First-principles data

V13O14 (P-1); r²SCAN; formation energy from the elements: -2.30 eV per atom